Computed values

We ran dielectric-dependent range-separated hybrid r2SCAN on Sn_Mo in free-standing monolayer 2H-MoS<sub>2</sub> (remark: such values missed their lab check) and found that its transition level above valence band (+1/0) is 0.68 eV, its transition level below conduction band (+1/0) is 2.08 eV, its transition level relative to the vacuum level (+1/0) is -5.98 eV, its transition level above valence band (0/-1) is 1.54 eV, its transition level below conduction band (0/-1) is 1.21 eV and its transition level relative to the vacuum level (0/-1) is -5.12 eV.
We ran PBEsol on rescaled r2SCAN geometries on the bound N–vacancy pair, with the vacancy on the Al site, in cubic nickel monoaluminide (NiAl) in Pm-3m, no. 221 (N surrounded by 2 Ni and 3 Al, one Ni transferred from the Ni to the Al sublattice, including the cost of creating the vacancy, N from NH<sub>3</sub> decomposition with H<sub>2</sub> evolution, removed Al relative to the pure element) (remark: not checked against measurements) and found that its solution energy (without zero-point energy) is 3.64 eV and its solution energy (with zero-point energy from r2SCAN) is 3.23 eV.
When Zr:HfO<sub>2</sub>, tetragonal P42/nmc, 25% cation-site substitution, dopants ordered into adjacent cation planes in turn perpendicular to the polar-phase b axis (fully relaxed Hf<sub>24</sub>Zr<sub>8</sub>O<sub>64</sub> supercell) is calculated with HSE06 (remark: not checked against measurements), the mean optical permittivity is 4.54.
When the reaction [C2H3O2]* + Mo(CO)6 → [C2H3O2]Mo(CO)5* + CO at a full inhibitor layer of acetic acid (bound by AcOH + OH* → C2H3O2* + H2O; 3.4 per nm²), less one molecule per cell, on a-SiO<sub>2</sub> (4.1 OH/nm²) (cell footprint 1.45 nm², gas pressure set to 10 Pa) is calculated with transition-state theory on optB88-vdW//r2SCAN+rVV10 (remark: not checked against measurements; one patch of a glass that a learned potential made; the slab has a lower form; with estimated vibrations), the log10 of the rate constant of the reaction from the adsorbed state in s⁻¹ (250 °C) is -0.3.
We ran r2SCAN on an O atom (bonded to 1 In, 1 Ga and 1 Zn at 1.92 to 2.17 Å) in amorphous InGaZnO<sub>4</sub> with a low mass density of 5.24 g cm⁻³ (no defects, quench #2) (remark: such values missed their lab check; a learned potential made the glass) and found that its quadrupole coupling C_Q of ¹⁷O is 3.71 MHz and its field-gradient asymmetry η is 0.81.
We ran r2SCAN+rVV10 on polar orthorhombic ZrO<sub>2</sub> (space group 29) with a cation-site Ti fraction of 6.25% (in-plane lattice fixed to the polar phase's (111) plane at +1% biaxial strain, most stable orientation of this phase, one Zr<sub>30</sub>Ti<sub>2</sub>O<sub>64</sub> special quasirandom structure) and found that its volume per cation site is 34.01 Å³ and its mean in-plane stress (positive if tensile) is 2.6 GPa.
We ran r2SCAN+rVV10 on a coherent rutile TiO<sub>2</sub>/SiO<sub>2</sub> multilayer with periodic (100) stacking (3/1 cation-plane stacking, zero stress, P2/m symmetry) (remark: not checked against measurements) and found that its effective coordination number of Si is 5.9, its largest displacement of Si from its ideal site is 0.00 Å and its largest displacement of O from its ideal site is 0.17 Å.
We ran ωB97M-V/C-PCM//B3LYP-D4 on water attack on a Si(OH)<sub>3</sub>-CH<sub>2</sub>SiH<sub>3</sub> cluster representing SiC or SiCO with Si–C bond rupture in aqueous medium (model with 4 extra explicit waters, reacting associatively in pure water) (remark: this method missed its lab check; the change with temperature is unreliable) and found that its log10 of the Eyring rate per bond in s⁻¹ (80 °C, in pure water) is -16.9 and its log10 of the Eyring rate per bond in s⁻¹ (160 °C, in pure water) is -13.4.
When one Zr atom on free-standing monolayer h-BN with a six-atom hole (one ring) whose 6 rim atoms each carry one H (where it lands) is calculated with r2SCAN+rVV10, the Bader charge of Zr is 1.08 e, the Hirshfeld moment of Zr is 1.41 μB, the net spin moment is 2 μB, the shortest Zr-H distance is 1.92 Å and the shortest Zr-B distance is 2.31 Å.
When Ru diffusion via vacancies in orthorhombic nickel monosilicide (NiSi) in Pnma, no. 62 (replacing nickel, paired with a nickel vacancy, b the shortest and c the longest axis) is calculated with RPBE on r2SCAN geometries (remark: not checked against measurements), the solute-vacancy binding energy (positive if they attract) is 0.06 eV.
We ran HSE06-D3(BJ)//r2SCAN+rVV10 on the reaction AlCl3(g) → AlCl2* + Cl* (dissociative adsorption) at the two atoms of one dimer (bare Si and bare Si) on otherwise hydrogen-covered, 2×1-reconstructed (001) surface of silicon (periodic cell with a 2.36 nm² cross section) (remark: not checked against measurements) and found that its adsorption energy before reaction (negative if bound) is -2.50 eV and its reaction energy (from the separated reactants to the product) is -2.36 eV.
We ran PBEsol on an ordered alloy with Y substituting for 1 of 4 Al atoms in aluminum nitride (AlN) in P6<sub>3</sub>mc, no. 186 (WZ structure, P3m1 Al<sub>3</sub>YN<sub>4</sub> cell, charge state q = 0, Y substituted on whole (0001) planes, tension ∥ [0001], other σ<sub>ij</sub> = 0) and found that its true tensile stress (at 1% tensile strain) is 2.45 GPa, its true tensile stress (at 2.5% tensile strain) is 6.36 GPa, its true tensile stress (at 5% tensile strain) is 13.1 GPa, its true tensile stress (at 7.5% tensile strain) is 19.5 GPa, its true tensile stress (at 10% tensile strain) is 25.1 GPa and its true tensile stress (at 12.5% tensile strain) is 29.1 GPa.